First-principles data

Q: What does HISS give for CaPPt(11-20) surface (space group #187) (slab thickness = 16.1 Å)?
A: The workfunction is 3.97 eV.

Q: What does HISS give for S2Sc5(100) surface (space group #15) (slab thickness = 14.5 Å)?
A: The workfunction is 3.47 eV.

Task: estimate the DFT (r2SCAN) result for Ag2Pt3(110) surface (space group #139) (slab thickness = 5.9 Å).
Answer: workfunction 5.05 eV

Task: estimate the DFT-PBEsol result for the (100) surface of LiFeN (space group Pmn21) (7.1 Å film).
Answer: workfunction 3.49 eV

Task: estimate the r2SCAN+SOC result for HfMgPdPt(110) surface (space group #216) (slab thickness = 9.1 Å).
Answer: workfunction 4.13 eV

Q: What does hybrid DFT (HSE06) give for Au2IrMg3(110) surface (space group #123) (slab thickness = 13.4 Å)?
A: The workfunction is 4.14 eV.

Q: What does r2SCAN+SOC give for Hf2IrPd(010) surface (space group #63) (slab thickness = 9.6 Å)?
A: The workfunction is 3.78 eV.

Task: estimate the DFT-PBEsol result for a (110) thin film of Ge2Pt (ca. 11 Å thick, outermost platinum exchanged for iridium).
Answer: workfunction 4.74 eV

Task: estimate the hybrid DFT (HSE06) result for Ag6Au5Ga(001) surface (space group #71) (slab thickness = 17.9 Å).
Answer: workfunction 4.45 eV

Q: What does hybrid DFT (HSE06) give for the (10-10) surface of Co3Ni (space group P63/mmc) (8.5 Å film) (remark: doubtful: the cells may be in different spin or electronic states, so their differences needn't come from the stated change)?
A: The workfunction is 4.77 eV.

Q: What does hybrid DFT (HSE06) give for Al4Cu(10-11) surface (space group #166) (slab thickness = 12.1 Å)?
A: The workfunction is 4.29 eV.

Task: estimate the DFT-PBEsol result for the (010) surface of TiSnSb (space group Fddd) (12.1 Å film).
Answer: workfunction 4.02 eV

Task: estimate the DFT-PBEsol result for Au2BiMg(110) surface (space group #123) (slab thickness = 9.7 Å).
Answer: workfunction 4.09 eV

Task: estimate the DFT (LDA) result for Au2HfZr3(110) surface (space group #99) (slab thickness = 4.6 Å).
Answer: workfunction 3.74 eV

Q: What does SOGGA give for Pd3Se2(100) surface (space group #63) (slab thickness = 3.6 Å)?
A: The workfunction is 4.83 eV.

Task: estimate the DFT-PBEsol result for CaGaIrSn(110) surface (space group #36) (slab thickness = 11.8 Å).
Answer: workfunction 4.43 eV

Task: estimate the DFT (LDA) result for FeGeMn(010) surface (space group #59) (slab thickness = 3.8 Å).
Answer: workfunction 4.78 eV

Q: What does DFT (r2SCAN) give for Cu6InSn(11-20) surface (space group #187) (slab thickness = 8.1 Å) (remark: doubtful)?
A: The workfunction is 4.34 eV.

Q: What does hybrid DFT (HSE06) give for Au2BaMgZn2(10-10) surface (space group #164) (slab thickness = 7.8 Å)?
A: The workfunction is 2.77 eV.

Q: What does MGGAC give for the (110) surface of MgYCu2 (space group Fm-3m) (9.3 Å film)?
A: The workfunction is 3.13 eV.

Task: estimate the rev-vdW-DF2 result for a sheet of MoReSe4 (space group Pmmn) (4 layers).
Answer: workfunction 4.45 eV

Task: estimate the DFT-PBEsol result for Si2U(100) surface (space group #141) (slab thickness = 5.8 Å).
Answer: workfunction 3.75 eV
Experiment gives Si2U (phase not stated) a work function of 3 eV (thermionic emission).

Task: estimate the DFT (r2SCAN) result for FePdRh(110) surface (space group #129) (slab thickness = 3.8 Å).
Answer: workfunction 4.70 eV

Q: What does DFT-PBEsol give for Ni3Pt4Sn(100) surface (space group #139) (slab thickness = 7.8 Å)?
A: The workfunction is 5.14 eV.

Q: What does v2-sregTM give for AuNi3Sn6(11-20) surface (space group #166) (slab thickness = 4.3 Å)?
A: The workfunction is 4.44 eV.

Q: What does vdW-DF3-opt1 give for Al2C2La(10-11) surface (space group #164) (slab thickness = 8.2 Å) (remark: doubtful)?
A: The workfunction is 2.71 eV.

Task: estimate the DFT (r2SCAN) result for NbTa4(001) surface (space group #87) (slab thickness = 8.2 Å).
Answer: workfunction 3.68 eV

Task: estimate the DFT (r2SCAN) result for a (11-20) thin film of AsCSb2Zr4 (thickness ≈ 7 Å).
Answer: workfunction 4.04 eV

Q: What does r2SCAN+SOC give for BCuIr(100) surface (space group #43) (slab thickness = 8.6 Å)?
A: The workfunction is 5.04 eV.

Q: What does DFT-PBEsol give for RhTi2(001) surface (space group #63) (slab thickness = 8.7 Å)?
A: The workfunction is 4.39 eV.

Task: estimate the r2SCAN+SOC result for AgAuCu2(110) surface (space group #47) (slab thickness = 8.8 Å).
Answer: workfunction 4.82 eV

Q: What does MS0 give for the (100) surface of TaMo (space group C2/m) (15.9 Å film)?
A: The workfunction is 3.87 eV.